DFT results

compound	symmetry	method	result	measured
hexagonal cobalt selenide CoSe	No. 194	r2SCAN	density 7.958 g/cm³; mean distance to the nearest neighbour 2.435 Å; lattice constant a 3.526 Å; lattice constant c 5.344 Å; mean distance from the Co site to its 6 nearest neighbours 2.435 Å	density 7.65 g/cm³ (288 to 298 K), a = 3.59, c = 5.27 Å (NiAs type)
hexagonal BaCdOSe	No. 186	r2SCAN	density 5.607 g/cm³; mean distance to the nearest neighbour 2.387 Å; lattice constant a 4.308 Å; lattice constant c 12.70 Å; mean distance from the Se site to its 3 nearest neighbours 2.684 Å	-
tetragonal barium copper phosphide BaCu2P4	No. 139	r2SCAN	density 4.861 g/cm³; mean distance to the nearest neighbour 2.423 Å; lattice constant a 6.620 Å; lattice constant c 6.054 Å; mean distance from the Cu site to its 4 nearest neighbours 2.297 Å	-
tetragonal titanium aluminum silicide TiAl2Si	No. 119	r2SCAN	density 3.690 g/cm³; mean distance to the nearest neighbour 2.659 Å; lattice constant a 3.760 Å; lattice constant c 8.272 Å; mean distance from the Ti site to its 12 nearest neighbours 2.749 Å	-
TlHSe	I4mm	r²SCAN+rVV10	density 6.089 g/cm³; mean distance to the nearest neighbour 1.904 Å; lattice constant a 4.583 Å; lattice constant c 7.385 Å; mean distance from the Tl site to its 10 nearest neighbours 3.254 Å	-
rhombohedral potassium iron fluoride KFeF6	No. 166	HSE06	density 2.906 g/cm³; mean distance to the nearest neighbour 1.893 Å; lattice constant a 7.547 Å; lattice constant c 7.260 Å; mean distance from the K site to its 12 nearest neighbours 2.960 Å	-
orthorhombic Pt-Ir-Ag compound Pt2IrAg	No. 47	r2SCAN	density 18.62 g/cm³; mean distance to the nearest neighbour 2.718 Å; lattice constant a 2.763 Å; lattice constant b 3.955 Å; lattice constant c 5.633 Å; mean distance from the Pt site to its 12 nearest neighbours 2.793 Å	-
Mg3CdSSeTe2	Cm	r2SCAN	density 3.907 g/cm³; mean distance to the nearest neighbour 2.586 Å; lattice constant a 8.752 Å; lattice constant b 8.735 Å; lattice constant c 7.532 Å; β of the conventional cell 125.5 °	-
rhombohedral Hf2CSb	No. 166	r2SCAN	density 11.58 g/cm³; mean distance to the nearest neighbour 2.481 Å; lattice constant a 3.436 Å; lattice constant c 20.65 Å; mean distance from the Hf site to its 3 nearest neighbours 2.302 Å	-
triclinic Bi7SbO12	No. 1	r2SCAN	density 8.168 g/cm³; mean distance to the nearest neighbour 2.089 Å; lattice constant a 5.111 Å; lattice constant b 5.582 Å; lattice constant c 12.66 Å; mean distance from Bi to its 5 nearest neighbours 2.301 Å	-
tetragonal P3S3O2	No. 139	r²SCAN+D3(BJ)	density 3.254 g/cm³; mean distance to the nearest neighbour 2.092 Å; lattice constant a 3.428 Å; lattice constant c 38.41 Å; mean distance from the P site to its first shell of neighbours 2.160 Å	-
monoclinic indium selenide In2Se	No. 12	PBEsol	density 6.462 g/cm³; mean distance to the nearest neighbour 2.830 Å; lattice constant a 12.80 Å; lattice constant b 4.138 Å; lattice constant c 6.337 Å; β of the conventional cell 109.1 °	In2Se (phase not stated): density 6.17 g/cm³
orthorhombic Ag-Cu-Sn compound AgCuSn	No. 44	PBEsol	density 9.306 g/cm³; mean distance to the nearest neighbour 2.733 Å; lattice constant a 3.328 Å; lattice constant b 3.739 Å; lattice constant c 8.321 Å; mean distance from the Cu site to its 12 nearest neighbours 2.920 Å	-
tetragonal manganese tungsten silicide MnW5Si2	No. 115	PBEsol	density 15.16 g/cm³; mean distance to the nearest neighbour 2.462 Å; lattice constant a 4.880 Å; lattice constant c 4.738 Å; mean distance from Mn to its 14 nearest neighbours 2.808 Å; mean distance from W to its 14 nearest neighbours 2.809 Å	-
Ag2CuSn	Imm2	r2SCAN	density 9.538 g/cm³; mean distance to the nearest neighbour 2.876 Å; lattice constant a 4.193 Å; lattice constant b 4.195 Å; lattice constant c 7.878 Å; mean distance from the Sn site to its 12 nearest neighbours 2.907 Å	-
Ca3W2O9	R-3m	HSE06	density 6.247 g/cm³; mean distance to the nearest neighbour 1.999 Å; lattice constant a 5.428 Å; lattice constant c 19.75 Å; mean distance from the Ca site to its 12 nearest neighbours 2.718 Å	-